Calculated properties

Within HSE06-D3//r2SCAN+rVV10, WF₆ adsorbed on hydroxylated β-Ga₂O₃(010) with 5.8 terminal OH and 5.8 bridging OH per nm² (molecular adsorbate, areal density 0.73 nm⁻²) (remark: not checked against measurements; at best metastable, as a reacted form is lower in r2SCAN+rVV10; a bond of the surface opens) is found to have an adsorption energy, negative when adsorption is favourable of -1.09 eV.
a single Ti atom adsorbed on a free-standing 2H-WS₂ monolayer at +4% biaxial strain was studied in HSE06 (remark: not checked against measurements), where its neutral formation energy referenced to hcp Ti equals 1.92 eV.
Within HSE06 ΔSCF, a Hf atom (bonded to 6 O at 1.95 to 2.27 Å; 2.3 Å from the defect's centre; 1.4 Å into the monoclinic HfO2 from the interface) at an O vacancy (charge +2; 1.5 Å into the monoclinic HfO2 from the interface) in a stack of m-phase HfO₂(001) on an amorphous SiO₂ layer (remark: atoms' shifts narrowly missed their lab check; one small model of the interface; the frozen core made Hf's shifts 21% too large in test molecules) is found to have a Hf 4f core-level shift relative to the mean binding energy inside the defect-free monoclinic HfO₂ of 1.68 eV.
Within r2SCAN molecular dynamics, one impact of a neutral 5 eV H atom on clean (110)-oriented molybdenum surface (θ_i = 0° from the normal, aim point 0.1 Å off the topmost Mo, impact parameter b = 0.10 Å (top Mo) and 1.47 Å (Mo, 2.1 Å deep), T_slab = 0 K, depth = 0 at the topmost host atom, positive downward) (remark: one trajectory, not a mean; leaves out the loss to the electrons, which may be larger) is found to have a projectile d_NN (t = 0.3 fs) of 2.81 Å, a projectile d_NN (t = 2.1 fs) of 2.18 Å, a projectile d_NN (t = 3.8 fs) of 1.55 Å, a projectile d_NN (t = 5.9 fs) of 1.07 Å, a projectile d_NN (t = 6.8 fs) of 1.23 Å and a projectile d_NN (t = 8.7 fs) of 1.89 Å.
Within harmonic transition-state theory on RPBE//rev-vdW-DF2, the reaction HI* + O* → OH* + I* on Si-terminated CoSi2(111) is found to have a log10 of the forward rate coefficient in s⁻¹ per surface site at 200 °C, for unit coverages of the reactants of 12.8, a log10 of the forward rate coefficient in s⁻¹ per surface site at 300 °C, for unit coverages of the reactants of 12.8, a log10 of the forward rate coefficient in s⁻¹ per surface site at 400 °C, for unit coverages of the reactants of 12.9 and a log10 k_b (s⁻¹ per site, unit coverages) at 300 °C of -0.2.
Intact adsorbed MoO2Cl2 on bare Cu(111) (coverage 1.14 per nm²) was studied in r2SCAN on r2SCAN+rVV10 geometries (remark: partly dissociated, with a bond stretched by over 18%; at best metastable, as a reacted form is lower), where its work function with the adsorbate present equals 5.28 eV.
Within GGA-PBEsol, monoclinic (P21/c) Hf0.5Zr0.5O2 with In on 3.12% of the cation sites and Ta on 3.12% of the cation sites (stress-free, one quasi-random Hf15Zr15InTaO64 cell) is found to have a direction-averaged clamped-strain static permittivity of 19.6, a lowest eigenvalue of the clamped static dielectric tensor of 16.1, a second-largest principal static permittivity at constant strain of 20.4 and a highest principal component of the static clamped-strain permittivity of 22.4.
Within rev-vdW-DF2 with HSE06 band edges, an arsenic-on-oxygen substitution in polar orthorhombic ZrO₂ (at the 4a Wyckoff position, nearest neighbours 3 Zr + 1 O, d_avg = 2.23 Å, Δμ_i = 0 for all exchanged species, referenced to the pure elements) (remark: not checked against measurements) is found to have a formation energy (E_F = E_g/2) of 8.41 eV and a ground-state defect charge for E_F − E_V = E_g/2 of 1 e.
missing O atom with N added, near the boundary of amorphous HfO₂ on amorphous InGa₃Zn₂O₈ (depth in a-InGa₃Zn₂O₈ = 2.5 Å, relative to interface 1) was studied in HISS (remark: one site in one model; a metastable level in HSE06; the glass itself may hold the carrier; includes a wider rearrangement of the stack; its depth differs with its charge; the same calculation in HSE06 missed its lab check), where its (+4/+3) charge transition level above the VBM of amorphous InGa₃Zn₂O₈ equals 2.96 eV.
A phosphorus-on-nitrogen substitution in wurtzite AlN (No. 186) (charge +3, spin 1/2, about C1 symmetry, nucleus: N with 4 Al at 1.83 to 1.91 Å, 3.19 Å from the atom with the most spin, mean of 2 alike) was studied in r2SCAN on HSE06 geometries (remark: a lower, rearranged state exists), where its ¹⁴N nuclear quadrupole coupling constant equals 0.43 MHz and its Voronoi spin population of the atom equals 0.079 electrons.
Within r²SCAN, silver hopping between interstitial positions in monoclinic HfO₂ (path: the lowest for long-range travel within one plane, charge +2) (remark: a rival form or path lies close; the supercell may bias an open shell's anisotropy; not checked against measurements) is found to have a lowest principal component of the activation elastic dipole tensor, transition state minus the orientation average of the ground state (positive if the crystal expands) of -1.8 eV, an intermediate principal value of the saddle-point elastic dipole tensor relative to the orientation-averaged ground state (positive = expansive) of 13.1 eV and a highest principal value of the activation elastic dipole tensor (saddle point minus orientation-averaged ground state, positive for expansion) of 19.3 eV.
Within r2SCAN-D4//ωB97X-D3(BJ), InH₃(NH₃) → InH₂(NH₃) + H (gas phase) (remark: not checked against measurements) is found to have a ΔE_diss(0 K) of 3.05 eV.
[Zn(OH)₃(H₂O)]⁻ = [Zn(OH)₄]²⁻ + H⁺ (aqueous) was studied in ωB97M-V/SMD//B3LYP-D4 with 12 explicit outer waters (remark: this method missed its lab check; the method's mean absolute error on like measurements is 1.6 log units), where its −log K_a at 25 °C equals 11.9 and its Δ_rG° at 25 °C equals 68.2 kJ mol⁻¹.
wurtzite-type AlN with calcium substituted on 4.17% and hafnium on 4.17% of the cation sites (zero pressure, one Al₄₄Ca₂Hf₂N₄₈ SQS) was studied in LDA (remark: the same calculation in r2SCAN+rVV10 missed its lab check), where its in-plane optical dielectric constant (perpendicular to c) equals 4.68 and its ε_∞ parallel to c equals 4.92.
Within HSE06 on r2SCAN geometries, a Ga atom (bonded to 5 O; 3.85 Å from the defect) at interstitial H (charge -1; as H on metal; nearest metals Zn at 1.7 Å, Ga at 1.9 Å, In at 3.0 Å, In at 3.3 Å and Zn at 3.4 Å) in am-InGaZnO₄ (remark: such values missed their lab check; a learned potential made the glass; usually not the lowest form at this charge) is found to have a ⁷¹Ga quadrupole coupling constant (C_Q) of 6.9 MHz.
gaseous Rh(OMe)3 (name: trimethoxorhodium) was studied in ωB97M-V//ωB97X-D3(BJ), where its spin multiplicity of the ground state equals 1.